DFT results

A neutral vacancy on the Ti sublattice (VTi) in Ti2NbCN2 (I4/mmm, no. 139) (pure-element reservoirs, 30-atom supercell) was studied in PET-OMAD-S (machine-learned potential), where its formation energy equals 3.86 eV.
Within MACE-MPA-0 (machine-learned potential), the neutral Se self-interstitial (Se_i) in NaCuMnSe2 (Cm, no. 8) (pure-element reservoirs, 30-atom supercell) is found to have a formation energy of 1.53 eV.
Within HSE06, a neutral vacancy on the Ti sublattice (VTi) (12-fold site) in ordered Hf0.5Ti1.5Cu (P4mm, no. 99) (pure-element reservoirs, 24-atom supercell) (remark: doubtful: it includes the strain energy of another functional's geometry) is found to have a formation energy of 3.30 eV.
Within HSE06, a neutral vacancy on the In sublattice (VIn) (next to 6 In, 4 Ti and 2 Zr) in ZrTi2In5 (I4/mmm, no. 139) (pure-element reservoirs, 32-atom supercell) (remark: doubtful: it includes the strain energy of another functional's geometry) is found to have a formation energy of 2.10 eV.
Within r²SCAN+SOC, a neutral P-on-Se antisite defect (PSe) (site 6 of 6) in YTlP2Se6 (P21, no. 4) (pure-element reservoirs, 40-atom supercell) (remark: doubtful: it includes the strain energy of another functional's geometry) is found to have a formation energy of 2.08 eV.
Within r²SCAN+SOC, a neutral Sb vacancy in BaNi2SnSb (P4/nmm) (30-atom cell, from the pure elements) (remark: doubtful: it includes the strain energy of another functional's geometry) is found to have a formation energy of 2.16 eV.
Within SCAN, a neutral vacancy on the Te sublattice (VTe) (site 5 of 5) in Sn2Ge4SeTe5 (Pm, no. 6) (pure-element reservoirs, 48-atom supercell) (remark: doubtful: it includes the strain energy of another functional's geometry) is found to have a formation energy of 1.51 eV.
A neutral vacancy on the Sr sublattice (VSr) in SrAgO2 (P4/mmm, no. 123) (pure-element reservoirs, 32-atom supercell) was studied in PBEsol, where its formation energy equals 6.91 eV.
A neutral vacancy on the O sublattice (VO) (3-fold site) in Na2Li2IrO4 (C2/m, no. 12) (pure-element reservoirs, 27-atom supercell) was studied in LDA (remark: doubtful: it includes the strain energy of another functional's geometry), where its formation energy equals 4.40 eV.
A neutral vacancy on the Rh sublattice (VRh) in Li2RhGa (F-43m, no. 216) (pure-element reservoirs, 32-atom supercell) was studied in vdW-DF (remark: doubtful: it includes the strain energy of another functional's geometry), where its formation energy equals 1.39 eV.
A neutral vacancy on the S sublattice (VS) (next to 6 Sc) in YSc3C2S2 (P3m1, no. 156) (pure-element reservoirs, 32-atom supercell) was studied in SevenNet-0+D3(BJ) (machine-learned potential), where its formation energy equals 4.29 eV.
A neutral vacancy on the Ir sublattice (VIr) (site 2 of 2) in Ti2Ir2CoCuAl2 (P-4m2, no. 115) (pure-element reservoirs, 32-atom supercell) was studied in PBEsol, where its formation energy equals 2.63 eV.
A neutral Ga-on-As antisite defect (GaAs) in Ga4N2PAs (Pm, no. 6) (pure-element reservoirs, 32-atom supercell) was studied in LDA (remark: doubtful: it includes the strain energy of another functional's geometry), where its formation energy equals 1.04 eV.
Within HSE06, a neutral vacancy on the H sublattice (VH) (site 3 of 3) in CaB2H8 (P42/m, no. 84) (pure-element reservoirs, 44-atom supercell) (remark: doubtful: it includes the strain energy of another functional's geometry) is found to have a formation energy of 1.95 eV.
Within r²SCAN+SOC, a neutral Y-on-Hf antisite in YHfGe (P4/nmm) (24-atom cell, from the pure elements) (remark: doubtful: it includes the strain energy of another functional's geometry) is found to have a formation energy of 0.45 eV.
A neutral vacancy on the Pd sublattice (VPd) (site 2 of 2) in PtPd4Se8 (R-3m, no. 166) (pure-element reservoirs, 52-atom supercell) was studied in PBEsol, where its formation energy equals 2.52 eV.
Within r²SCAN, the neutral Se self-interstitial (Se_i) in Cd2HgSe3 (Cm, no. 8) (pure-element reservoirs, 30-atom supercell) is found to have a formation energy of 1.43 eV.
Within r²SCAN, a neutral Ni-on-Hf antisite defect (NiHf) in HfNi4Al3 (R-3m, no. 166) (pure-element reservoirs, 32-atom supercell) is found to have a formation energy of 1.17 eV.
A neutral yttrium-on-manganese antisite defect in Ge₂Mn₂Y (No. 139) (25-atom host supercell, chemical potentials taken from the elemental phases) was studied in r²SCAN, where its formation energy equals 0.55 eV.
A neutral Mn vacancy in MnO2 (Fd-3m) (24-atom cell, O-rich) was studied in GAM (remark: not the ground state; doubtful: it includes the strain energy of another functional's geometry), where its formation energy equals 3.67 eV.
Within SevenNet-0+D3(BJ) (machine-learned potential), a neutral vacancy on the Br sublattice (VBr) in Li2HgBr4 (P-42m, no. 111) (pure-element reservoirs, 28-atom supercell) is found to have a formation energy of 1.97 eV.
Within PET-OMAD-S (machine-learned potential), the neutral Ca self-interstitial (Ca_i) in CaSc2In9 (P4/mmm, no. 123) (pure-element reservoirs, 24-atom supercell) is found to have a formation energy of 2.24 eV.
A neutral vacancy on the N sublattice (VN) (site 2 of 2) in Zr3Mo3N4 (R32, no. 155) (pure-element reservoirs, 40-atom supercell) was studied in r²SCAN, where its formation energy equals 2.66 eV.
Within r²SCAN, a neutral In-on-Hf antisite defect (InHf) in HfAuIn (I4/mmm, no. 139) (pure-element reservoirs, 30-atom supercell) is found to have a formation energy of 1.00 eV.